First-principles data

At the r2SCAN level, LaPd$_{2}$Ga$_{3}$ [P6/mmm] (r²SCAN geometry) shows a mean Fermi velocity v$_{F}$ of 8.19 ×10⁵ m/s.